DFT results

* PtAl2 in Fm-3m, F trapped at a vacancy of Al, F next to 2 Al, one Pt atom moved from its own site to a site of Al, including the vacancy's formation, F taken from HF with release of H2, removed Al referred to the pure element: PBEsol on rescaled r²SCAN geometries (remark: not checked against measurements) energy of solution ΔE_sol (ZPE not included) 2.62 eV, E_sol incl. r2SCAN ZPE 2.56 eV
* Co(Me-amd)2 adsorbed on Co/Si-terminated CoSi(100) precovered with 6.4 Cl per nm², 1.56 nm² cell, Me-amd: N,N'-dimethylacetamidinate: rev-vdW-DF2 (remark: this method missed its lab check on clean surfaces) surface binding energy of the adsorbate, E_b (negative if bound) -2.55 eV
* carborundum in P6₃mc, B on C's site at the Si core of the Frank partial of vacancy type, 4H polytype, b = 1/4[0001], ξ along ⟨11-20⟩, faulted (0001) plane, lowest-energy core among those searched, 12.3 Å line length per defect: HSE06 on r²SCAN geometries (remark: the same calculation in r2SCAN missed its lab check in Si) dislocation binding energy of the defect with charge -1, positive if attractive 1.18 eV, dislocation binding energy of the defect with charge 0, positive if attractive 1.53 eV
* H interstitial near the amorphous Al₂O₃/amorphous InGaZnO₄ interface, z = 5.2 Å into a-Al₂O₃ (z = 0 at interface 2), nearest bonded atoms 1 O at q = +1 and 1 Al at q = -1: TASK (remark: one site in one model; shallow levels aren't counted) stable charge q between the valence and conduction band edges of a-InGaZnO₄ 1 e
* O-loss channel forming SnCl⁻ in DEA to gaseous SnOCl: ωB97M-V//ωB97X-D3(BJ) (remark: not checked against measurements) thermodynamic threshold energy at 0 K 2.07 eV
* isolated system of one neutral iridium atom and one neutral mercury atom, lowest electronic state found, relative to the separated-atom limit: scalar-relativistic r²SCAN (remark: not checked against measurements; lacks spin-orbit coupling, which matters here) interaction potential at an internuclear distance of 1.2 Å 143.3 eV, interaction potential at an internuclear distance of 1.3 Å 93.18 eV, interaction potential at an internuclear distance of 1.4 Å 60.58 eV, interaction potential at an internuclear distance of 1.5 Å 39.37 eV, interaction potential at an internuclear distance of 1.6 Å 25.52 eV, interaction potential at an internuclear distance of 1.8 Å 10.17 eV
* gaseous W(CO)2(PH3)⁺, doublet, cation of: dicarbonyl(phosphine)tungsten: ωB97X-D3(BJ) (remark: a ground state's spin is unsure) Hirshfeld charge q(W) 0.58 e, Hirshfeld partial charge on each coordinated CO 0.00 e, Hirshfeld partial charge on the phosphine ligand 0.42 e, Hirshfeld spin on W 0.76, Hirshfeld-integrated spin density on each CO fragment 0.08, spin population on the PH3 fragment from Hirshfeld analysis 0.08
* pristine Cu(111) compared to a-Ta₂O₅ with a surface OH density of 4.7 per nm², initial uptake of HfCl4 after the inhibitor trimethoxy(propyl)silane (100 Pa; a layer with a one-molecule gap in each cell wherever it stays), p_precursor = 10 Pa: transition-state theory on r²SCAN+rVV10 (no better than guessing on published processes) (remark: this method missed its lab check on sticking probabilities; first steps on ideal surfaces, not a film's selectivity; one patch of a glass that a learned potential made; the limits are for a further step that takes 1 s or no time; the slab has a lower form; this approach missed its lab check on selectivity; uptake on Ta2O5 may be too high) lower limit of the common logarithm of the Cu(111)-to-Ta₂O₅ uptake-rate ratio at 150 °C -3.0, lower limit of the common logarithm of the Cu(111)-to-Ta₂O₅ uptake-rate ratio at 250 °C -5.5, upper bound on log10 of the uptake-rate ratio, Cu(111) to Ta₂O₅, at 150 °C 0.0, upper bound on log10 of the uptake-rate ratio, Cu(111) to Ta₂O₅, at 250 °C 0.0
* gas-phase electron-impact dissociative ionization e + SiBrI → SiI⁺ + Br + 2e: r²SCAN-D4//ωB97X-D3(BJ) (remark: not checked against measurements) thermodynamic threshold energy at 0 K 10.99 eV
* the gas-phase reaction RhCp(cod) + H2 → RhH(cod) + CpH, cod: 1,5-cyclooctadiene: transition-state theory on ωB97M-V//PBE0-D3(BJ) (remark: not checked against measurements; the saddle lies below the separated products; oxidative addition wasn't searched) base-10 logarithm of the per-molecule reaction rate in s⁻¹ at 200 °C and p(co-reactant) = 100 Pa -14.1, base-10 logarithm of the per-molecule reaction rate in s⁻¹ at 300 °C and p(co-reactant) = 100 Pa -11.0, base-10 logarithm of the per-molecule reaction rate in s⁻¹ at 400 °C and p(co-reactant) = 100 Pa -8.8
* HfZrO4 in Pc, Cr on Hf's site, an ordered alloy, in its lowest form at each charge: r2SCAN (remark: the supercell may bias an open shell's anisotropy; not checked against measurements) formation energy sensitivity to equibiaxial tensile strain in the (001) plane for the defect with charge 0, ∂E_form/∂ε 32 meV/%, strain derivative of the defect formation energy under uniaxial tension along [100], charge state 0 -26 meV/%
* amorphous mixed oxide of indium, gallium and zinc in the atomic proportions 2:1:3, H atom (neighbours Zn at 1.55 Å (which has 2 O), Zn at 2.04 Å (4 O); nearest O at 2.74 and 2.79 Å) at an O vacancy holding two H (charge 0; as two H on metals; the missing O was bonded to 1 In and 2 Zn; nearest metals Zn at 2.2 Å, In at 2.2 Å, Zn at 2.4 Å, In at 2.9 Å and Zn at 3.2 Å): r2SCAN (remark: such values missed their lab check, which had only other elements; a learned potential made the glass) ²H quadrupole coupling constant C_Q 0.074 MHz, η (EFG) 0.18